First-principles data

Q: What does DFT (r2SCAN) give for Pd8YCa7 [Pmm2]?
A: The ρ_ph(300 K) along the best-conducting direction (r2SCAN, SOC-corrected where applicable) is 6.10 uOhm cm.